Computed values

## Au(111) (clean surface), ordered monolayer of the alcohol C12H26O (R-OH → RO* + ½ H2, R = dodecyl), 4.58 molecules per nm², 1 per cell
BEEF-vdW on rev-vdW-DF2 geometries results
remark: not checked against measurements; without the herringbone reconstruction
grafting energy per molecule from the vapour onto the ungrafted surface (favourable when negative): 0.39 eV
work function of the bare surface: 5.34 eV

## Ni(111) (clean surface), ordered monolayer of the thiol C18H38S (R-SH → RS* + ½ H2, R = octadecyl), 4.81 molecules per nm², 1 per cell
r2SCAN+rVV10 on rev-vdW-DF2 geometries results
remark: not checked against measurements
grafting energy per molecule from the vapour onto the ungrafted surface (favourable when negative): -3.26 eV
work function of the bare surface: 5.00 eV

## bare rutile TiO2(110), ordered monolayer of the carboxylic acid C3H6O2 (R-COOH → RCOO* + H*, R = ethyl, H* on a surface anion), 3.49 molecules per nm², 2 per cell
optB88-vdW on rev-vdW-DF2 geometries results
remark: not checked against measurements; sensitive to the slab's thickness; protons moved, so the layer isn't quite the equation's product
grafting energy per molecule from the vapour onto the ungrafted surface (favourable when negative): -1.90 eV

## bare Ir(111), ordered monolayer of the carboxylic acid C12H22O2 (R-COOH → RCOO* + ½ H2, R = undec-10-enyl), 4.49 molecules per nm², 2 per cell
BEEF-vdW on rev-vdW-DF2 geometries results
remark: not checked against measurements; a thicker slab probably binds a little more strongly
grafting energy per molecule from the vapour onto the ungrafted surface (favourable when negative): -1.07 eV

## Ru(0001) (clean surface), ordered monolayer of the carboxylic acid C8H8O2 (R-COOH → RCOO* + ½ H2, R = benzyl), 3.97 molecules per nm², 2 per cell
r2SCAN+rVV10 on rev-vdW-DF2 geometries results
remark: not checked against measurements
grafting energy per molecule from the vapour onto the ungrafted surface (favourable when negative): -2.16 eV
work function of the bare surface: 5.17 eV

## bare RuAl(110), ordered monolayer of the carboxylic acid C19H38O2 (R-COOH → RCOO* + ½ H2, R = octadecyl), 3.19 molecules per nm², 2 per cell
rev-vdW-DF2 results
remark: not checked against measurements; r2SCAN+rVV10's magnetism here may be an artefact
grafting energy per molecule from the vapour onto the ungrafted surface (favourable when negative): -2.73 eV
area-normalized reaction energy with respect to the uncoated substrate and the vapor (negative values favorable): -8.7 eV/nm²
work function of the bare surface: 4.95 eV

## Re(0001) (clean surface), ordered monolayer of the carboxylic acid C5H10O2 (R-COOH → RCOO* + ½ H2, R = butyl), 4.36 molecules per nm², 2 per cell
BEEF-vdW on rev-vdW-DF2 geometries results
remark: not checked against measurements
grafting energy per molecule from the vapour onto the ungrafted surface (favourable when negative): -1.37 eV
work function of the bare surface: 5.23 eV

## pristine RuO2(110), ordered monolayer of the sulfonic acid C6H6O3S (R-SO3H → RSO3* + H*, R = phenyl, H* on a surface anion), 5.1 molecules per nm², 2 per cell
optB88-vdW on rev-vdW-DF2 geometries results
remark: not checked against measurements; r2SCAN+rVV10's magnetism here may be an artefact; not every molecule is bonded to the surface; without spin, though the layer may be magnetic
grafting energy per molecule from the vapour onto the ungrafted surface (favourable when negative): -2.03 eV

## pristine AlN(10-10), ordered monolayer of the amine C12H27N (R-NH2 → RNH2*, R = dodecyl), 2.59 molecules per nm², 2 per cell
rev-vdW-DF2 results
remark: not checked against measurements; protons moved, so the layer isn't quite the equation's product
grafting energy per molecule from the vapour onto the ungrafted surface (favourable when negative): -3.43 eV
area-normalized reaction energy with respect to the uncoated substrate and the vapor (negative values favorable): -8.9 eV/nm²

## bare θ-TaN(0001), ending in Ta, ordered monolayer of the phosphonic acid C4H11O3P (R-PO(OH)2 → RPO3H* + ½ H2, R = butyl), 4.48 molecules per nm², 1 per cell
optB88-vdW on rev-vdW-DF2 geometries results
remark: not checked against measurements; the uncoated surface has a lower, rebuilt form
grafting energy per molecule from the vapour onto the ungrafted surface (favourable when negative): -3.61 eV

## adsorbate-free wurtzite-structure ZnO(10-10), ordered monolayer of the alcohol C8H18O (R-OH → RO* + H*, R = octyl, H* on a surface anion), 3.98 molecules per nm², 2 per cell
r2SCAN+rVV10 on rev-vdW-DF2 geometries results
remark: not checked against measurements; protons moved, so the layer isn't quite the equation's product
grafting energy per molecule from the vapour onto the ungrafted surface (favourable when negative): -2.09 eV

## Rh(111) (clean surface), ordered monolayer of the carboxylic acid C7HF5O2 (R-COOH → RCOO* + ½ H2, R = pentafluorophenyl), 3.22 molecules per nm², 2 per cell
BEEF-vdW on rev-vdW-DF2 geometries results
remark: not checked against measurements
grafting energy per molecule from the vapour onto the ungrafted surface (favourable when negative): -0.98 eV
work function of the bare surface: 5.35 eV

## bare tetragonal SrTiO3(001), SrO-ended, ordered monolayer of the alcohol C18H38O (R-OH → RO* + H*, R = octadecyl, H* on a surface anion), 3.3 molecules per nm², 1 per cell
BEEF-vdW on rev-vdW-DF2 geometries results
remark: not checked against measurements
grafting energy per molecule from the vapour onto the ungrafted surface (favourable when negative): -2.28 eV

## adsorbate-free hexagonal-phase La2O3(0001), ordered monolayer of the carboxylic acid C5H10O2 (R-COOH → RCOO* + H*, R = butyl, H* on a surface anion), 2.99 molecules per nm², 2 per cell
BEEF-vdW on rev-vdW-DF2 geometries results
remark: not checked against measurements; includes a rearrangement of the surface
grafting energy per molecule from the vapour onto the ungrafted surface (favourable when negative): -1.80 eV

## Cu(100) (clean surface), ordered monolayer of the carboxylic acid C12H25NO2 (R-COOH → RCOO* + ½ H2, R = 11-aminoundecyl), 5.26 molecules per nm², 2 per cell
BEEF-vdW on rev-vdW-DF2 geometries results
remark: not checked against measurements
grafting energy per molecule from the vapour onto the ungrafted surface (favourable when negative): -1.31 eV
work function of the bare surface: 4.74 eV

## Ta(110) (clean surface), ordered monolayer of the phosphonic acid C11H26NO3P (R-PO(OH)2 → RPO3H* + ½ H2, R = 11-aminoundecyl), 4.35 molecules per nm², 1 per cell
BEEF-vdW on rev-vdW-DF2 geometries results
remark: not checked against measurements
grafting energy per molecule from the vapour onto the ungrafted surface (favourable when negative): -3.54 eV
work function of the bare surface: 5.01 eV